Task: estimate the r2SCAN result for CsCl-type BeTi.
Answer: reflectivity (450 nm) 57 %, reflectivity (550 nm) 58 %, reflectivity (633 nm) 55 % and reflectivity (650 nm) 54 %